DFT results

## interstitial H in a-InGaZnO4 cooled at a rate of 3 K ps⁻¹, mean over sites
DD-PBE0 + transition-state theory with r2SCAN prefactors results
remark: a learned potential made the glass; not checked against measurements; leaves out hops that are too fast for the theory, which lowers the mean
log10 proton hopping rate [s⁻¹], lowest-Ea jump to a neighboring O, charge +1, 400 °C: 8.2